According to AM05, ordered Ga0.75Al0.25 in I4/mmm has a V/N of 17.1 A^3/atom. According to RPBE, CaPt2Al9 in P6/mmm has a V/N of 19.4 A^3/atom.